NaFeO6Br (space group P312) (in the unit cell of NaFeO6I) was studied in PBEsol+DMFT, where its largest persistent d-electron local moment in the paramagnet equals 2.007 Bohr magnetons and its max. d-shell μ_inst equals 2.341 Bohr magnetons.

WPdNi4 (space group F-43m) was studied in PBEsol+DMFT, where its largest persistent d-electron local moment in the paramagnet equals 0.094 Bohr magnetons, its max. d-shell μ_inst equals 1.035 Bohr magnetons and its mass enhancement factor equals 1.477.

HfPt2Ni (space group I4/mmm) was studied in PBEsol+DMFT, where its largest persistent d-electron local moment in the paramagnet equals 0.208 Bohr magnetons, its max. d-shell μ_inst equals 1.020 Bohr magnetons and its mass enhancement factor equals 1.382.

Ta2ZrVN4 (space group P4mm) was studied in PBEsol+DMFT (remark: not the ground state), where its largest persistent d-electron local moment in the paramagnet equals 1.242 Bohr magnetons, its max. d-shell μ_inst equals 2.055 Bohr magnetons and its mass enhancement factor equals 2.217.

Within PBEsol+DMFT, LaRu2GeP (space group I4mm) (+2% biaxial strain in the (001) plane, other dimensions held) is found to have a largest persistent d-electron local moment in the paramagnet of 0.055 Bohr magnetons, a max. d-shell μ_inst of 1.463 Bohr magnetons and a mass enhancement factor of 1.071.

Sr2RuAlO6 (space group Fm-3m) was studied in PBEsol+DMFT (remark: not the ground state), where its largest persistent d-electron local moment in the paramagnet equals 2.296 Bohr magnetons and its max. d-shell μ_inst equals 2.622 Bohr magnetons.

Within PBEsol+DMFT, RhVO4 (rhodium orthovanadate) (space group I4_1md) (in the unit cell of RhTaO4) is found to have a largest persistent d-electron local moment in the paramagnet of 0.033 Bohr magnetons and a max. d-shell μ_inst of 1.420 Bohr magnetons.

RhSn (space group P6_3/mmc) was studied in PBEsol+DMFT, where its largest persistent d-electron local moment in the paramagnet equals 0.000 Bohr magnetons, its max. d-shell μ_inst equals 1.128 Bohr magnetons and its mass enhancement factor equals 1.064.

Within PBEsol+DMFT, ZrVI6 (space group P-31m) (remark: not the ground state) is found to have a largest persistent d-electron local moment in the paramagnet of 3.002 Bohr magnetons and a max. d-shell μ_inst of 3.146 Bohr magnetons.

MoN (space group Pnma) was studied in PBEsol+DMFT, where its largest persistent d-electron local moment in the paramagnet equals 0.077 Bohr magnetons, its max. d-shell μ_inst equals 1.653 Bohr magnetons and its mass enhancement factor equals 1.120.

Within PBEsol+DMFT, YNi2Ga (space group R-3m) is found to have a largest persistent d-electron local moment in the paramagnet of 0.047 Bohr magnetons, a max. d-shell μ_inst of 0.986 Bohr magnetons and a mass enhancement factor of 1.176.

Co2B (dicobalt boride) (space group I4/mcm) was studied in PBEsol+DMFT, where its largest persistent d-electron local moment in the paramagnet equals 0.464 Bohr magnetons, its max. d-shell μ_inst equals 1.494 Bohr magnetons and its mass enhancement factor equals 1.778.